Simulation summary

At the r2SCAN+U level, In3V2F9 (space group No. 167) shows an electron density of states mass of 20 m_e, an effective density of conduction states at 300 K of 2.2e+21 per cm³, a distance to the next conduction band of its spin of 0.03 eV, a hole mass of 38 m_e, a hole density of states mass of 27 m_e and an effective density of valence states at 300 K of 3.4e+21 per cm³. According to r2SCAN, PbMgZnF6 (space group No. 163) has an electron density of states mass of 0.63 m_e, an effective density of conduction states at 300 K of 1.3e+19 per cm³, a distance to the next conduction band of 1.07 eV, a hole mass of 1.3 m_e, a hole density of states mass of 2.1 m_e and an effective density of valence states at 300 K of 7.5e+19 per cm³. According to r2SCAN+U, Li2FeO2 (space group No. 12) has an electron density of states mass of 0.74 m_e, an effective density of conduction states at 300 K of 1.6e+19 per cm³, a distance to the next conduction band of its spin of 0.51 eV, a hole mass of 8.8 m_e, a hole density of states mass of 21 m_e and an effective density of valence states at 300 K of 2.5e+21 per cm³. According to r2SCAN+rVV10, C4H6N4O3S2 (space group No. 2) has an electron density of states mass of 3.5 m_e, an effective density of conduction states at 300 K of 1.7e+20 per cm³, a distance to the next conduction band of 0.16 eV, a hole mass of 12 m_e, a hole density of states mass of 9.5 m_e and an effective density of valence states at 300 K of 7.3e+20 per cm³. At the r2SCAN+rVV10 level, BaMgMnTe3 (space group Cmcm) shows an electron density of states mass of 0.58 m_e, an effective density of conduction states at 300 K of 1.1e+19 per cm³, a distance to the next conduction band of its spin of 0.28 eV, a hole mass of 1.3 m_e, a hole density of states mass of 1.5 m_e and an effective density of valence states at 300 K of 4.8e+19 per cm³. According to r2SCAN+U+rVV10, HgNi2I6 (space group No. 162) has an electron density of states mass of 8.1 m_e, an effective density of conduction states at 300 K of 5.8e+20 per cm³, a distance to the next conduction band of its spin of 0.01 eV, a hole mass of 1.3 m_e, a hole density of states mass of 5.0 m_e and an effective density of valence states at 300 K of 2.8e+20 per cm³. According to r2SCAN+rVV10, PdNpI6 (space group C2/m) has an electron density of states mass of 4.6 m_e, an effective density of conduction states at 300 K of 2.5e+20 per cm³, a distance to the next conduction band of its spin of 0.06 eV, a hole mass of 2.1 m_e, a hole density of states mass of 9.6 m_e and an effective density of valence states at 300 K of 7.5e+20 per cm³. According to r2SCAN+rVV10, ThNI (space group No. 129) has an electron density of states mass of 1.1 m_e, an effective density of conduction states at 300 K of 2.7e+19 per cm³, a distance to the next conduction band of 0.55 eV, a hole mass of 1.2 m_e, a hole density of states mass of 5.0 m_e and an effective density of valence states at 300 K of 2.8e+20 per cm³. According to r2SCAN, Ba6Mg7H26 (space group No. 71) has an electron density of states mass of 1.7 m_e, an effective density of conduction states at 300 K of 5.8e+19 per cm³, a distance to the next conduction band of 0.34 eV, a hole mass of 2.0 m_e, a hole density of states mass of 4.0 m_e and an effective density of valence states at 300 K of 2e+20 per cm³. According to r2SCAN, ZnUO4 (space group No. 65) has an electron density of states mass of 11 m_e, an effective density of conduction states at 300 K of 9.3e+20 per cm³, a distance to the next conduction band of 0.06 eV, a hole mass of 2.9 m_e, a hole density of states mass of 4.6 m_e and an effective density of valence states at 300 K of 2.5e+20 per cm³. At the r2SCAN+rVV10 level, KInPaCl6 (space group P-31c) shows an electron density of states mass of 15 m_e, an effective density of conduction states at 300 K of 1.5e+21 per cm³, a distance to the next conduction band of its spin of 0.00 eV, a distance to the conduction bottom of the other spin of 0.34 eV, a hole density of states mass of 21 m_e and an effective density of valence states at 300 K of 2.4e+21 per cm³. At the r2SCAN+rVV10 level, ordered RbBr0.4Cl0.6 (space group No. 12) shows an electron density of states mass of 0.43 m_e, an effective density of conduction states at 300 K of 7e+18 per cm³, a distance to the next conduction band of 1.67 eV, a hole mass of 3.5 m_e, a hole density of states mass of 3.7 m_e and an effective density of valence states at 300 K of 1.8e+20 per cm³. At the r2SCAN level, α-Y2Si2O7 (space group P-1) shows an electron density of states mass of 0.67 m_e, an effective density of conduction states at 300 K of 1.4e+19 per cm³, a distance to the next conduction band of 0.18 eV, a hole mass of 20 m_e, a hole density of states mass of 9.8 m_e and an effective density of valence states at 300 K of 7.7e+20 per cm³. At the r2SCAN+U level, Li4MnCr3O8 (space group No. 12) shows an electron density of states mass of 8.5 m_e, an effective density of conduction states at 300 K of 6.2e+20 per cm³, a distance to the next conduction band of its spin of 1.48 eV, a hole mass of 10 m_e, a hole density of states mass of 13 m_e and an effective density of valence states at 300 K of 1.2e+21 per cm³. At the r2SCAN level, ThPaN3 (space group No. 62) shows an electron density of states mass of 12 m_e, an effective density of conduction states at 300 K of 1e+21 per cm³, a distance to the next conduction band of 0.00 eV, a hole mass of 1.1 m_e, a hole density of states mass of 2.4 m_e and an effective density of valence states at 300 K of 9.4e+19 per cm³. At the r2SCAN+rVV10 level, C8H7ClN2 (space group No. 15) shows an electron density of states mass of 6.1 m_e, an effective density of conduction states at 300 K of 3.8e+20 per cm³, a distance to the next conduction band of 0.00 eV, a hole mass of 4.9 m_e, a hole density of states mass of 5.8 m_e and an effective density of valence states at 300 K of 3.5e+20 per cm³. At the r2SCAN+rVV10 level, PaZrI6 (space group No. 162) shows an electron density of states mass of 6.0 m_e, an effective density of conduction states at 300 K of 3.6e+20 per cm³, a distance to the next conduction band of its spin of 0.00 eV, a hole mass of 7.7 m_e, a hole density of states mass of 12 m_e and an effective density of valence states at 300 K of 1e+21 per cm³. At the r2SCAN level, Cs2MgGeO4 (space group Pc) shows an electron density of states mass of 0.38 m_e, an effective density of conduction states at 300 K of 5.8e+18 per cm³, a distance to the next conduction band of 1.39 eV, a hole mass of 4.3 m_e, a hole density of states mass of 5.0 m_e and an effective density of valence states at 300 K of 2.8e+20 per cm³. According to r2SCAN, SrCa2(PO4)2 (space group No. 166) has an electron density of states mass of 2.9 m_e, an effective density of conduction states at 300 K of 1.3e+20 per cm³, a distance to the next conduction band of 0.00 eV, a hole mass of 3.3 m_e, a hole density of states mass of 6.2 m_e and an effective density of valence states at 300 K of 3.9e+20 per cm³. At the r2SCAN level, Na3CrRh2Se6 (space group No. 12) shows an electron density of states mass of 1.7 m_e, an effective density of conduction states at 300 K of 5.6e+19 per cm³, a distance to the next conduction band of its spin of 0.13 eV, a hole mass of 2.3 m_e, a hole density of states mass of 3.0 m_e and an effective density of valence states at 300 K of 1.3e+20 per cm³. At the r2SCAN level, perovskite LaRhO3 shows an electron density of states mass of 5.0 m_e, an effective density of conduction states at 300 K of 2.8e+20 per cm³, a distance to the next conduction band of 0.00 eV, a hole mass of 2.2 m_e, a hole density of states mass of 2.2 m_e and an effective density of valence states at 300 K of 7.9e+19 per cm³. According to r2SCAN+U, FeGeO3 clinopyroxene (space group No. 15) has an electron density of states mass of 0.37 m_e, an effective density of conduction states at 300 K of 5.6e+18 per cm³, a distance to the next conduction band of its spin of 1.59 eV, a hole mass of 13 m_e, a hole density of states mass of 11 m_e and an effective density of valence states at 300 K of 9.6e+20 per cm³. According to r2SCAN+rVV10, C5H16N2O11S2U (space group No. 2) has an electron density of states mass of 40 m_e, an effective density of conduction states at 300 K of 6.4e+21 per cm³, a distance to the next conduction band of 0.01 eV, a hole mass of 26 m_e, a hole density of states mass of 14 m_e and an effective density of valence states at 300 K of 1.3e+21 per cm³. At the r2SCAN level, Ba4B11O20F (space group Cmc21) shows an electron density of states mass of 0.69 m_e, an effective density of conduction states at 300 K of 1.4e+19 per cm³, a distance to the next conduction band of 0.48 eV, a hole mass of 31 m_e, a hole density of states mass of 20 m_e and an effective density of valence states at 300 K of 2.2e+21 per cm³. At the r2SCAN+U level, SnVO4 (space group I41md) shows an electron density of states mass of 15 m_e, an effective density of conduction states at 300 K of 1.4e+21 per cm³, a distance to the next conduction band of its spin of 0.11 eV, a hole mass of 7.4 m_e, a hole density of states mass of 8.7 m_e and an effective density of valence states at 300 K of 6.4e+20 per cm³. According to r2SCAN, BiAsO4 (space group No. 14) has an electron density of states mass of 1.2 m_e, an effective density of conduction states at 300 K of 3.3e+19 per cm³, a distance to the next conduction band of 0.00 eV, a hole mass of 2.6 m_e, a hole density of states mass of 3.7 m_e and an effective density of valence states at 300 K of 1.8e+20 per cm³. At the r2SCAN+rVV10 level, C4H8Cl4O2Te (space group No. 63) shows an electron density of states mass of 3.2 m_e, an effective density of conduction states at 300 K of 1.4e+20 per cm³, a distance to the next conduction band of 0.26 eV, a hole mass of 2.1 m_e, a hole density of states mass of 4.4 m_e and an effective density of valence states at 300 K of 2.4e+20 per cm³. At the r2SCAN+rVV10 level, Rb3ZrS3 (space group No. 12) shows an electron density of states mass of 0.75 m_e, an effective density of conduction states at 300 K of 1.6e+19 per cm³, a distance to the next conduction band of 0.42 eV, a hole mass of 1.9 m_e, a hole density of states mass of 3.9 m_e and an effective density of valence states at 300 K of 1.9e+20 per cm³. According to r2SCAN+U, pyrochlore Tm2V2O7 has an electron density of states mass of 0.57 m_e, an effective density of conduction states at 300 K of 1.1e+19 per cm³, a distance to the next conduction band of its spin of 0.00 eV, a distance to the conduction bottom of the other spin of 1.00 eV, a hole mass of 6.7 m_e and a hole density of states mass of 16 m_e. According to r2SCAN, YCrO4F (space group C2/m) has an electron density of states mass of 2.2 m_e, an effective density of conduction states at 300 K of 8.1e+19 per cm³, a distance to the next conduction band of 0.13 eV, a hole mass of 7.8 m_e, a hole density of states mass of 12 m_e and an effective density of valence states at 300 K of 1.1e+21 per cm³. At the r2SCAN+rVV10 level, C28H24N2S2 (space group No. 2) shows an electron density of states mass of 6.8 m_e, an effective density of conduction states at 300 K of 4.4e+20 per cm³, a distance to the next conduction band of 1.01 eV, a hole mass of 4.5 m_e, a hole density of states mass of 3.4 m_e and an effective density of valence states at 300 K of 1.6e+20 per cm³. At the r2SCAN+rVV10 level, TbH2Br (space group No. 166) shows an electron density of states mass of 2.6 m_e, an effective density of conduction states at 300 K of 1.1e+20 per cm³, a distance to the next conduction band of 0.39 eV, a hole mass of 0.27 m_e, a hole density of states mass of 0.66 m_e and an effective density of valence states at 300 K of 1.3e+19 per cm³.